bare r-TiO2(110) (r = rutile), etch step NF3(g) → 2 F (each on 1 Ti) + NF (on 1 O), with the surface's Ti-O parted (NF3 breaking its N-F bond), simulation cell with a 1.15 nm² cross-section parallel to the surface | r2SCAN+rVV10 (remark: sensitive to the slab's thickness) | F-N separation at the saddle point (bond broken in the reaction): 1.84 angstrom | ν_imag of the transition state (lower bound): 234 cm⁻¹